| Crystal | Symmetry | Case | Functional | Quadrupole splitting (Ir) [mm/s] | Field gradient Vzz (Ir) [×10²¹ V/m²] | Field gradient's asymmetry (Ir) |
|---|---|---|---|---|---|---|
| tetragonal In₄IrMg | I4/mcm, No. 140 | 193Ir Mössbauer spectrum | r2SCAN | 1.33 | 8.63 | 0.00 |